Computed values

When LaZrCu$_{2}$ (#123) is calculated with r2SCAN, the total magnetic moment per atom is 0.20 Bohr magnetons per atom.